[r2SCAN] a-In–Ga–Zn–O with cation ratio In:Ga:Zn = 1:2:1, Zn atom (bonded to 5 O; 3.79 Å from the defect) at an O vacancy holding one H (charge -1; as H on metal; the missing O was bonded to 3 In and 1 Ga; nearest metals Ga at 2.3 Å, In at 2.3 Å, In at 2.4 Å, In at 2.5 Å and Zn at 3.1 Å) (remark: such values missed their lab check; a learned potential made the glass; it may ionize in a larger cell; metals trap two of the electrons, and in HSE06 such forms are almost never as stable as charge +1; includes a lasting rearrangement of the glass): ⁶⁷Zn quadrupole coupling constant (C_Q) = 21.7 MHz, asymmetry parameter η of the electric field gradient tensor = 0.86
[r2SCAN+rVV10] amorphous Si3N4 with 4.3 NH2 and 4.3 NH per nm², RuO4 adsorbed on a full inhibitor layer of benzenethiol (bound by PhSH + NH2* → C6H5S* + NH3; 3.4 per nm²), 1.16 nm² cell (remark: one patch of a glass that a learned potential made; the slab has a lower form): shortest O–H distance between the molecule and an inhibitor (O in the molecule, H in the inhibitor) = 2.37 angstrom, z-position of the precursor Ru relative to the top heavy atom of the undisturbed layer = 1.2 angstrom, total Bader charge of the adsorbed molecule = -0.12 e
[r2SCAN] amorphous oxide of In and Ga in the atomic ratio 1:2, Ga atom (neighbours O at 1.89, 1.95, 1.98, 2.03 and 2.05 Å; nearest metal Ga at 3.02 Å; 1.79 Å from the defect) at an O vacancy (charge +1; the missing O was bonded to 1 In and 3 Ga; nearest metals Ga at 1.8 Å, Ga at 1.8 Å, Ga at 2.3 Å, In at 2.8 Å and Ga at 3.1 Å) (remark: not checked against measurements; a learned potential made the glass; this method's Ga and In couplings were 30 to 70% too small in two measured radicals; the isotropic part lacks core polarization; this form is never the stable one in HSE06): isotropic ⁶⁹Ga hyperfine interaction A_iso = 344 MHz, smallest-magnitude principal component of the ⁶⁹Ga HFC tensor = 326 MHz, ⁶⁹Ga hyperfine coupling Ayy (intermediate-magnitude principal value) = 327 MHz, gallium-69 principal hyperfine parameter A of largest magnitude = 380 MHz
[ωB97M-V//PBE0-D3(BJ)] gas-phase reaction Pt(MeCp)(CH3)3 → Pt(CH3)3 + MeCp (remark: not checked against measurements): ΔrH(298 K) = 304.3 kJ/mol
[rev-vdW-DF2//r2SCAN+rVV10] clean (110) surface of molybdenum, reaction MoCp2H2 → MoH(C5H5)2* + H* (MoCp2H2 = bis(cyclopentadienyl)dihydridomolybdenum) at a full inhibitor layer of acetic acid (bound by AcOH → C2H3O* + O* + ½ H2; 3.9 per nm²), less one molecule per cell,, slab cell with a surface area of 1.54 nm² (remark: not checked against measurements; the inhibitors move aside, over an unknown barrier): E(adsorbed products) − E(separated reactants) = -0.97 eV
[rev-vdW-DF2] OH(ads) on TiN(100), mixed N–Ti termination, lateral cell area: 1.07 nm²: work function at an adsorbate density of 7.5 nm⁻² = 4.86 eV, average net Bader charge on each adsorbate at 7.5 nm^-2 = -0.52 e, work function at an adsorbate density of 9.3 nm⁻² = 4.97 eV, average net Bader charge on each adsorbate at 9.3 nm^-2 = -0.51 e, work function at an adsorbate density of 11.2 nm⁻² = 4.95 eV, average net Bader charge on each adsorbate at 11.2 nm^-2 = -0.50 e
[one-shot HSE06 on r2SCAN+rVV10 orbitals and geometries] a free-standing (101) film of 5 cation layers cut from tetragonal (P42/nmc) ZrO2, indexed on a 3.6 × 3.6 × 5.2 Å cell, with 1 × (O replaced by 2 F) on each face per 45 Å² cell (remark: not checked against measurements; the k-mesh can miss a band edge): χ (bulk CBM, two-surface average) = 3.29 eV
[PBEsol + Boltzmann transport with a constant mean free path] ScNi2In (space group Fm-3m), r2SCAN structure (remark: the same calculation in r2SCAN missed its lab check): apparent charge-carrier density from the modulus of the mean Hall constant at 295 K = 6.38 ×10²² cm⁻³, Hall mobility per nm of mean free path at 295 K = 1.07 cm²/(V s)
[HISS] O vacancy holding two H in amorphous Ga2O3, mean over sites, EF = E_CBM, vs. ½O2 and ½H2 (remark: a learned potential made the glass; not checked against measurements): formation energy at charge +2 = 5.98 eV, formation energy at charge 0 = 4.72 eV
[DD-PBE0 on HSE06 geometries] α-quartz SiO2 (space group P3221), B on Si's site next to F on O's site, charge -1, spin 1/2, about C1 symmetry, nucleus: B with 3 O at 1.43 to 1.44 Å and 1 F at 1.48 Å, part of the defect, 3.45 Å from the atom with the most spin (remark: this charge is never the stable one): isotropic component of the boron-11 hyperfine interaction = 4.33 MHz, ¹¹B anisotropic hyperfine constant b (A∥ = a + 2b) = 1.43 MHz, ¹¹B quadrupolar coupling constant CQ = 1.29 MHz, spin-up minus spin-down electron count in the atom's Voronoi cell = 0.005 electrons
[PBEsol] diamond-cubic Ge (space group Fd-3m, No. 227), diffusion of interstitial arsenic, path: the lowest for long-range travel, charge +1 (remark: a rival form or path lies close; the same calculation in r2SCAN missed its lab check): ΔP_min, lowest principal value of the transition-state elastic dipole tensor less the orientational average of the ground-state one (P > 0 for expansion) = -9.5 eV, intermediate principal component of the activation elastic dipole, saddle point minus orientation-averaged ground state (positive if it expands the crystal) = -0.7 eV, ΔP_max, largest principal elastic dipole of the transition state after subtracting the orientation-averaged ground-state dipole (positive for dilatation of the crystal) = 6.9 eV
[r2SCAN-D4/SMD//B3LYP-D4 with 12 explicit outer waters] the aqueous equilibrium [Sb(C2H3O2)(OH)2(H2O)] ⇌ [Sb(C2H3O2)(OH)3]⁻ + H⁺, ligand, in any protonation state: acetate (remark: the same calculation in ωB97M-V/SMD missed its lab check; the method's mean absolute error on like measurements is 2.6 log units): acid ionization constant (pK_a) at 25 °C = 4.5